Computed values

RbRuO2 (space group Cmcm); r²SCAN; max. atomic moment: 1.60 μ_B; saturation magnetisation μ_0M_s: 0.00 T; E(lowest non-FM order) − E(FM): -174 meV per magnetic atom
RbN (space group Pmmm); r²SCAN; max. atomic moment: 0.17 μ_B; saturation magnetisation μ_0M_s: 0.00 T; abs((N_↑ − N_↓)/(N_↑ + N_↓)) at EF: 0.00 %; E(lowest non-FM order) − E(FM): -15 meV per magnetic atom
tetragonal SrZrSi (space group P4/nmm); r²SCAN (remark: the magnetic order is undecided); max. atomic moment: 0.25 μ_B; saturation magnetisation μ_0M_s: 0.00 T; abs((N_↑ − N_↓)/(N_↑ + N_↓)) at EF: 0.00 %; E(lowest non-FM order) − E(FM): -3 meV per magnetic atom
rhombohedral CaZnSnN2 (space group R-3m); r²SCAN (remark: the magnetic order is undecided); max. atomic moment: 0.21 μ_B; saturation magnetisation μ_0M_s: 0.00 T; abs((N_↑ − N_↓)/(N_↑ + N_↓)) at EF: 0.00 %; E(lowest non-FM order) − E(FM): 0.0 meV per magnetic atom